Calculated properties

PbSn2S3 (space group Immm)
functional: LDA
calculated band-gap energy: 0.00 eV